DFT results

ordered Ba0.5Sr1.5Ca2Bi2S (space group Amm2, no. 38) / PBEsol / energy of formation: -1.31 eV/atom
Sn5Se5S (space group C2/m, no. 12) / MS-PBEl (remark: doubtful: it includes the strain energy of another functional's geometry) / energy of formation: -0.30 eV/atom
PdTl2Cl6 (space group Fm-3m) / rev-vdW-DF2 (remark: doubtful: it includes the strain energy of another functional's geometry) / energy of formation: -0.88 eV/atom
YInBi2 (space group P4/mmm, no. 123) / PBEsol / energy of formation: -0.47 eV/atom
Nb5Mo4Fe (space group P4/mmm, no. 123) / r2SCAN (remark: doubtful: it includes the strain energy of another functional's geometry) / energy of formation: -0.07 eV/atom
Ca2Sn2SeS3 (space group I4/mmm) / MS2 (remark: doubtful: it includes the strain energy of another functional's geometry) / energy of formation: -1.35 eV/atom
Ba2CdAs2 (space group Ibam, no. 72) / r2SCAN / energy of formation: -1.13 eV/atom
Sn2PtS5Se (space group Cm, no. 8) / MS-B86bl (remark: doubtful: it includes the strain energy of another functional's geometry) / energy of formation: -0.32 eV/atom
CsLuTe2 (space group P6_3/mmc, no. 194) / PBEsol / energy of formation: -1.32 eV/atom
YMnSiN (space group P4/nmm) / vdW-DF2 (remark: doubtful: it includes the strain energy of another functional's geometry) / energy of formation: -0.89 eV/atom
KAuBr3 (space group C2/m, no. 12) / HSE06 (remark: doubtful: it includes the strain energy of another functional's geometry) / energy of formation: -0.96 eV/atom
Au12InSb3 (space group Fmm2, no. 42) / HSE06 (remark: doubtful: it includes the strain energy of another functional's geometry) / energy of formation: 0.01 eV/atom
Fe2PdCo6 (space group C2/m) / r2SCAN / energy of formation: 0.00 eV/atom
Ru4Al5Ge (space group Cmmm, no. 65) / r2SCAN / energy of formation: -0.67 eV/atom
Cu2ZnGa2Se4S (space group Cm, no. 8) / r2SCAN / energy of formation: -0.64 eV/atom
ordered Mg0.75Zn0.25Au (space group P4/mmm, no. 123) / rev-vdW-DF2 (remark: doubtful: it includes the strain energy of another functional's geometry) / energy of formation: -0.51 eV/atom
Pb3Hg3SeTe5 (space group Cm) / PBEsol / energy of formation: -0.16 eV/atom
TiSn2S2SeTe3 (space group P1, no. 1) / rev-vdW-DF2 / energy of formation: -0.48 eV/atom
ordered Cd0.8Hg0.2S (space group Imm2, no. 44) / LDA (remark: doubtful: it includes the strain energy of another functional's geometry) / energy of formation: -0.57 eV/atom
ordered Cs0.25Rb0.75SrSb (space group I4mm, no. 107) / r2SCAN / energy of formation: -0.98 eV/atom
InGa5Te3Se3 (space group Cm, no. 8) / rev-vdW-DF2 / energy of formation: -0.41 eV/atom
BaYAgSe3 (space group Cmcm) / PET-OMAD-S (machine-learned potential) / energy of formation: -1.57 eV/atom
Rh4PtGa5 (space group P4/mmm) / MACE-MPA-0 (machine-learned potential) / energy of formation: -0.66 eV/atom
Ta2Nb5 (space group I4/mmm, no. 139) / HSE06 (remark: doubtful: it includes the strain energy of another functional's geometry) / energy of formation: 0.00 eV/atom